DFT results

When the (10-11) facet of ilmenite-type potassium metaantimonate (slab thickness = 9.1 Å) is calculated with DFT-r2SCAN, the ionization potential is 4.91 eV. We ran HSE06@PBE on the (110) facet of zincblende aluminum arsenide (F-43m, cubic) (slab thickness = 14.1 Å) and found that its ionization potential is 5.74 eV. In experiments on AlAs (F-43m), the ionisation energy is 6 eV. We ran RPBE on the (11-20) facet of ordered Ga0.5Al0.5P (R3m, rhombohedral) (slab thickness = 5.8 Å) and found that its ionization potential is 5.42 eV. We ran PBE+D4 on the (11-20) surface of GaAl4P5 (R3m) (5.8 Å film) and found that its ionization potential is 5.73 eV. We ran DFT-r2SCAN on the (10-10) facet of wurtzite aluminum nitride (P63mc, hexagonal) (slab thickness = 16.3 Å) and found that its ionization potential is 5.84 eV. Experiment gives AlN (P63mc) an ionisation energy of 9.5 eV (air-exposed epitaxial film, unchanged after sputter and anneal, synchrotron ARUPS). We ran HSEsol on the Al_Cr defect in a sheet of GeCrTe3 (16.7% Al doping) and found that its ionization potential is 5.36 eV. When a 2D form of ordered In0.75Ga0.25Se0.75Te0.125S0.125 is calculated with DFT-r2SCAN (remark: doubtful), the ionization potential is 6.02 eV. When a 2D form of romarchite (stannous oxide) (3L) is calculated with PBE+D3(BJ), the ionization potential is 4.29 eV. In experiments on SnO (P4/nmm), the ionisation energy is 4.65 eV (film, p-type, measured in air, photoelectron spectroscopy in air). When the (11-20) facet of CuPt-ordered InAs0.5Sb0.5 (slab thickness = 4.5 Å) is calculated with DFT-PBEsol, the ionization potential is 4.96 eV. We ran HSE06@PBE on the (100) facet of Pb2Be2MgS5 (C2/m, monoclinic) (slab thickness = 19.3 Å) and found that its ionization potential is 5.77 eV. We ran DFT-PBEsol on a 2D form of CdTiBr3Cl3 and found that its ionization potential is 7.24 eV. When the (10-10) facet of wurtzite gallium(III) phosphide (P63mc, hexagonal) (slab thickness = 6.7 Å) is calculated with revPBE, the ionization potential is 5.23 eV. In experiments on GaP (F-43m), the ionisation energy is 6.01 eV. We ran DFT-PBEsol on the (11-20) facet of ordered GeS0.5Te0.5 (R3m, rhombohedral) (slab thickness = 4.0 Å) and found that its ionization potential is 4.93 eV. When the (0001) facet of quartz-type germania (slab thickness = 9.5 Å) is calculated with HSE06@PBE, the ionization potential is 9.61 eV. When the (001) facet of rocksalt rubidium chloride (Fm-3m, cubic) (slab thickness = 16.3 Å) is calculated with HSE06@PBE, the ionization potential is 7.06 eV. When the (110) facet of ordered Mg0.5Zn0.5O (P4/mmm, tetragonal) (slab thickness = 8.6 Å) is calculated with DFT-PBE, the ionization potential is 4.60 eV. When the (11-20) facet of PbCdSSe (P3m1, trigonal) (slab thickness = 6.1 Å) is calculated with HSE06@PBE, the ionization potential is 5.29 eV. When the (11-20) facet of LiCuClBr (P3m1, trigonal) (slab thickness = 3.9 Å) is calculated with WC, the ionization potential is 4.37 eV. We ran DFT-PBE on the (11-20) facet of In2SbBi (R3m, rhombohedral) (slab thickness = 9.5 Å) and found that its ionization potential is 4.35 eV. We ran PBE0@PBE on the (110) facet of antifluorite potassium hexachloroplatinate(IV) (slab thickness = 10.3 Å) and found that its ionization potential is 8.44 eV. When a 2D form of LiBiCl4 (C2/m, monoclinic) (1L) is calculated with PBEsol+D3(BJ), the ionization potential is 7.44 eV. When the (11-20) surface of TiSiC2 (R3m) (9.6 Å film) is calculated with HSE03, the ionization potential is 4.54 eV. We ran LDA+U on a 2D form of ordered Zr0.5Ti0.5NCl (P2/m, monoclinic) (1L) and found that its ionization potential is 6.96 eV. When the (001) facet of LiScTe4 (P21/c, monoclinic) (slab thickness = 7.0 Å) is calculated with DFT-PBEsol, the ionization potential is 4.86 eV. We ran DFT-PBEsol on the (100) facet of Si5C (I-4m2, tetragonal) (slab thickness 3.6 Å, H-passivated) and found that its ionization potential is 4.30 eV. We ran DFT-PBEsol on the (100) facet of InAl2P3 (I-4m2, tetragonal) (slab thickness = 7.9 Å) and found that its ionization potential is 5.51 eV. We ran PBE+D3(BJ) on the (0001) facet of beta-silicon nitride (slab thickness = 4.4 Å) and found that its ionization potential is 5.66 eV. When the (11-20) surface of In2AlAs2Sb (P3m1) (8.7 Å film) is calculated with MS2, the ionization potential is 5.11 eV. When a (111) film of Na2S (about 11 Å thick) is calculated with PBE+D3(BJ), the ionization potential is 4.05 eV. We ran DFT-PBEsol on a 2D form of GeSb2Te4 (GST124) and found that its ionization potential is 4.85 eV. When a sheet of MoWS2Te2 is calculated with DFT-PBEsol (remark: doubtful), the ionization potential is 5.76 eV. We ran DFT-PBE on the (110) facet of ordered Ge0.5Si0.5O2 (C2221, orthorhombic) (slab thickness = 5.1 Å) and found that its ionization potential is 8.43 eV.